DFT results

We ran PBE0 on the (010) facet of Al$_3$Ga$_2$ScN$_6$ (C2/m) (8.9 Å thick) and found that its ionization potential (IP) is 5.94 eV.

We ran rev-vdW-DF2 on an isolated sheet of GaInSSe (R3m) (thickness of 2 layers) (remark: doubtful) and found that its ionization potential (IP) is 6.08 eV.

We ran HSE06 hybrid DFT on an isolated sheet of SnGeTeSe (remark: doubtful) and found that its ionization potential (IP) is 4.86 eV.

When an isolated sheet of In$_2$SeS (Pm) (1 layer thick) is calculated with DFT-LDA, the ionization potential (IP) is 6.33 eV.